First-principles data

Within PBEsol, ZrPtCuAl [F-43m] is found to have a B_0 of 169 GPa.
KRb3Cl4F4 [Amm2, #38] was studied in PET-MAD-S 1.6 (machine-learned potential), where its B_0 equals 24 GPa.
Within EAM (force field), Ti2Pt3 [C2/m] is found to have a B_0 of 192 GPa.
BeHg3Te4 [P3m1, #156] was studied in PBEsol, where its B_0 equals 44 GPa.
Within rVV10, HfZr2Se3Te3 [Cm, #8] is found to have a B_0 of 29 GPa.
Within HSE06, Sr2PbSiCl2 [C2/c, #15] is found to have a B_0 of 24 GPa.
MgBe2Te3 [Cc, #9] was studied in PBEsol, where its B_0 equals 50 GPa.
Within PET-MAD-S 1.6 (machine-learned potential), HfRuAl2 [F-43m, #216] is found to have a B_0 of 159 GPa.
RuIrCuAl3 [P2/m, #10] was studied in PBEsol, where its B_0 equals 149 GPa.
TaMoZnPt [Pmmm, #47] was studied in MACE-MPA-0 (machine-learned potential), where its B_0 equals 232 GPa.
Within MACE-MPA-0 (machine-learned potential), CaCdOSe [P63mc] is found to have a B_0 of 59 GPa.
Pb4CdTe5 [Immm] was studied in PET-OMat-S (machine-learned potential), where its B_0 equals 39 GPa.
Within PBEsol, CuAgB2Se4 [P-1, #2] is found to have a B_0 of 34 GPa.
MgCd5S4Te2 [P1, #1] was studied in PET-MAD-S 1.6 (machine-learned potential), where its B_0 equals 51 GPa.
Within PBEsol, Li2CaSi [F-43m] is found to have a B_0 of 37 GPa.
Sc2SbSe [P4/mmm, #123] was studied in LDA, where its B_0 equals 85 GPa.